First-principles data

- magnesium chloride (0001) (P-3m1)/CaCd2Sb2 (0001) (P-3m1): r2SCAN+rVV10 with HSE06 band edges VBO (MgCl2 − CaCd2Sb2) -5.31 eV, CBO (MgCl2 − CaCd2Sb2) 1.11 eV
- magnesium phosphide (110) (Ia-3) grown on lithium selenide (110) (Fm-3m): r2SCAN+rVV10 work of separation W_sep 1.39 J m⁻², minimum distance across the interface d_min 2.46 Å, interface dipole barrier 0.403 eV
- ZrNb4Al2C3 (R-3m): r2SCAN ρ 6.42 g cm⁻³, ΔE vs. competing phases 10 meV/atom, E_coh per atom 6.82 eV per atom, electronic density of states at the Fermi level N(E_F) 0.32 per eV per atom
- strontium oxide (100) (Fm-3m)/Sr3BiN (110) (Pm-3m), coincidence cell 2: r2SCAN+rVV10 with HSE06 band edges VBO (SrO − Sr3BiN) -3.24 eV, CBO (SrO − Sr3BiN) 0.814 eV
- rhodium (001) deposited on germanium dioxide (110) (rutile type): r2SCAN+rVV10 equilibrium interfacial distance d_0 1.74 Å
- lead (100) (Fm-3m) grown on zinc sulfide (100) (F-43m): r2SCAN+rVV10 minimum distance across the interface d_min 2.81 Å, interface dipole barrier -0.859 eV
- ZrNi2Be3 (Cmmm), partner: Mg(0001): r2SCAN adhesion work on the Mg(0001) surface (r2SCAN meta-GGA) 2.49 J m⁻², r2SCAN wetting ratio with Mg(0001) 2.04
- interface of BiSc0.25Al0.75O3 with sodium antimonate, (001) orientation, at the in-plane lattice constant of SrTiO3: a dielectric-dependent hybrid+SOC VBO (BiSc0.25Al0.75O3 − NaSbO3) 1.72 eV, calculated E_g(BiSc0.25Al0.75O3) 2.89 eV, calculated E_g(NaSbO3) 3.31 eV
- 2D heterostructure tin disulfide/tungsten diselenide: r2SCAN+rVV10 binding energy per unit area 14.9 meV/Å², interlayer distance d 3.45 Å, interfacial dipole step ΔV 0.0564 eV
- P-3m1 MgCl2(0001) on P-6m2 GaSe(0001): r2SCAN+rVV10 with HSE06 band edges VBO (MgCl2 − GaSe) -3.57 eV, CBO (MgCl2 − GaSe) 1.65 eV
- TlInO2(OH)2 (Pm): r2SCAN net magnetization 0.00 μ_B/atom
- MoSSe monolayer (Se side down)/titanium (10-11) interface: r2SCAN+rVV10 with HSE06 band edges (remark: the sheet didn't stay whole; this method failed a lab check: a barrier's change between two contacts, against spectra) electron barrier height 0.937 eV, hole barrier height 1.01 eV
- Pm-3m KMgF3(100) on Pm-3m ScF3(100): r2SCAN+rVV10 work of separation W_sep 0.370 J m⁻², minimum distance across the interface d_min 1.99 Å, interface dipole barrier 0.531 eV
- aluminum (100) (Fm-3m) grown on ytterbium disilicide (11-21) (P6/mmm), coincidence cell 2: r2SCAN+rVV10 work of separation W_sep 1.58 J m⁻², minimum distance across the interface d_min 2.48 Å
- tantalum (110) deposited on rock salt-type magnesium oxide (001): r2SCAN+rVV10 (remark: this method failed a lab check: a work of adhesion's change between two substrates) work of separation W_sep 0.920 J m⁻², work of adhesion (lesser of the work of separation and twice the metal surface energy) 0.923 J m⁻², contact angle (CA) 133 deg
- Nb2AlC (10-10) (P63/mmc) grown on barium hexafluorotitanate (11-20) (R-3m): r2SCAN+rVV10 minimum distance across the interface d_min 2.15 Å, interface dipole barrier -0.489 eV
- interface of Ca0.5Sr0.5SnO3 with silver tantalate, (001) orientation, at the in-plane lattice constant of SrTiO3: a dielectric-dependent hybrid+SOC VBO (Ca0.5Sr0.5SnO3 − AgTaO3) -1.29 eV, calculated E_g(Ca0.5Sr0.5SnO3) 5.00 eV, calculated E_g(AgTaO3) 3.28 eV
- zirconia (001) (P42/nmc)/Ba2ZrS4 (001) (I4/mmm): r2SCAN+rVV10 with HSE06 band edges VBO (ZrO2 − Ba2ZrS4) -2.26 eV, CBO (ZrO2 − Ba2ZrS4) 2.07 eV
- titanium (0001) (P63/mmc) on a carbon (110) (Fd-3m) substrate, coincidence cell 2: r2SCAN+rVV10 with HSE06 band edges (remark: this method failed a lab check: a barrier's change between two metals on one substrate) electron barrier height 4.43 eV, hole barrier height 0.871 eV
- HoNiSb (110) (F-43m) grown on Gd3NbO7 (100) (Cmcm): r2SCAN+rVV10 work of separation W_sep 1.67 J m⁻², minimum distance across the interface d_min 2.14 Å, interface dipole barrier 2.95 eV
- gold (111) (Fm-3m) on a CaPdF6 (01-12) (R-3) substrate: r2SCAN+rVV10 with HSE06 band edges (remark: this method failed a lab check: a barrier's change between two metals on one substrate) electron barrier height 0.711 eV, hole barrier height 3.72 eV
- strontium titanate (110) (Pm-3m) grown on gadolinium tantalate (001) (P2/c): r2SCAN+rVV10 work of separation W_sep 1.67 J m⁻², minimum distance across the interface d_min 2.06 Å, interface dipole barrier -0.453 eV
- P63/mmc InSe(0001) on P21/m V2O5(001): r2SCAN+rVV10 work of separation W_sep 0.234 J m⁻², minimum distance across the interface d_min 2.99 Å, interface dipole barrier -1.71 eV
- Li2SrHfO4 (I-42m): r2SCAN ρ 5.65 g cm⁻³, ΔE vs. competing phases 89 meV/atom, E_coh per atom 5.77 eV per atom